Simulation summary

Sc2O2Te (I4/mmm), n-type conduction / r2SCAN with spin–orbit coupling (remark: The undoped crystal's own electrons and holes change the coefficient by 10 μV/K or more up to 10¹⁸ per cm³ at 300 K, up to 10²⁰ at 600 K and up to 10²⁰ at 900 K, and the second set's often at heavier doping and lower temperature too. Those values, of which some even have their sign reversed, hang on the gap, and on giving electrons and holes the same relaxation time. r2SCAN usually makes a gap too narrow. HSE06 gives these bands a gap of 0.55 eV) / thermopower at 300 K for a doping level of 1e+18 cm⁻³: -533 μV/K / thermopower at 300 K for a doping level of 1e+19 cm⁻³: -422 μV/K / thermopower at 300 K for a doping level of 1e+20 cm⁻³: -225 μV/K / thermopower at 300 K for a doping level of 1e+21 cm⁻³: -52 μV/K
stillwellite-type barium borophosphate, n-type conduction / r2SCAN with spin–orbit coupling / thermopower at 300 K for a doping level of 1e+18 cm⁻³: -402 μV/K / thermopower at 300 K for a doping level of 1e+19 cm⁻³: -212 μV/K / thermopower at 300 K for a doping level of 1e+20 cm⁻³: -68 μV/K
aluminium sulphide (R-3c), p-type conduction / HSE06 with spin–orbit coupling / thermopower at 300 K for a doping level of 1e+18 cm⁻³: 610 μV/K / thermopower at 300 K for a doping level of 1e+19 cm⁻³: 412 μV/K / thermopower at 300 K for a doping level of 1e+20 cm⁻³: 220 μV/K / thermopower at 300 K for a doping level of 1e+21 cm⁻³: 72 μV/K
SrYAgTe2Se (Cmcm), n-type conduction / r2SCAN with spin–orbit coupling (remark: The undoped crystal's own electrons and holes change the coefficient by 10 μV/K or more up to 10¹⁸ per cm³ at 900 K, and the second set's often at heavier doping and lower temperature too. Those values hang on the gap, and on giving electrons and holes the same relaxation time. r2SCAN usually makes a gap too narrow. HSE06 gives these bands a gap of 1.37 eV) / thermopower at 300 K for a doping level of 1e+18 cm⁻³: -433 μV/K / thermopower at 300 K for a doping level of 1e+19 cm⁻³: -241 μV/K / thermopower at 300 K for a doping level of 1e+20 cm⁻³: -89 μV/K / thermopower at 300 K for a doping level of 1e+21 cm⁻³: -30 μV/K
HfTiS4 (P2/m), electrons / HSE06 with spin–orbit coupling / thermopower at 300 K for a doping level of 1e+18 cm⁻³: -562 μV/K / thermopower at 300 K for a doping level of 1e+19 cm⁻³: -366 μV/K / thermopower at 300 K for a doping level of 1e+20 cm⁻³: -189 μV/K / thermopower at 300 K for a doping level of 1e+21 cm⁻³: -81 μV/K
BaSr2O3 (P-3m1), n-type conduction / r2SCAN with spin–orbit coupling / thermopower at 300 K for a doping level of 1e+18 cm⁻³: -526 μV/K / thermopower at 300 K for a doping level of 1e+19 cm⁻³: -329 μV/K / thermopower at 300 K for a doping level of 1e+20 cm⁻³: -148 μV/K / thermopower at 300 K for a doping level of 1e+21 cm⁻³: -38 μV/K
BaCuSeF (P4/nmm), p-type conduction / r2SCAN with spin–orbit coupling / thermopower at 300 K for a doping level of 1e+18 cm⁻³: 571 μV/K / thermopower at 300 K for a doping level of 1e+19 cm⁻³: 374 μV/K / thermopower at 300 K for a doping level of 1e+20 cm⁻³: 191 μV/K / thermopower at 300 K for a doping level of 1e+21 cm⁻³: 61 μV/K
In5GaF8 (I-4), p-type conduction / r2SCAN with spin–orbit coupling / thermopower at 300 K for a doping level of 1e+18 cm⁻³: 756 μV/K / thermopower at 300 K for a doping level of 1e+19 cm⁻³: 558 μV/K / thermopower at 300 K for a doping level of 1e+20 cm⁻³: 360 μV/K / thermopower at 300 K for a doping level of 1e+21 cm⁻³: 168 μV/K